| Crystal | Space group | System | Method | Theoretical band gap Eg [eV] |
|---|---|---|---|---|
| Co2PdSiO4 | Fmm2 | +1.5% biaxial strain in the (001) plane | HSE06 | 0.78 |
| MgPd5 | R32 | - | PBEsol | 0.00 |